First-principles data

With r2SCAN, we obtain for a lanthanum-on-zirconium substitution in trigonal ZrWMo2S8 (P3m1) (1 out of 4) (remark: doubtful: it includes the strain energy of another functional's geometry) a substitution energy of 2.35 eV.

With HSE06+D3(BJ), we obtain for a neutral vacant sulfur site (site 5 of 6) in trigonal TiSn3S6Te2 (P3m1) (supercell size: 36 atoms) a density of states within about 0.4 eV of the Fermi level of 0.167 states/eV per atom.

Calculations on Si substituting for Al in RuNiGaAl (Pmmm) (1 in 8) with optB88-vdW (remark: doubtful: it includes the strain energy of another functional's geometry) yield a substitution energy of 0.97 eV.

With r2SCAN, we obtain for a rhodium-on-cobalt substitution in tetragonal IrCoGa2 (P4/mmm) (1 out of 8) a density of states within about 0.4 eV of the Fermi level of 0.283 states/eV per atom, a spin polarisation near the Fermi level of 15.67 % and a largest spin moment on one atom of 1.069 μB.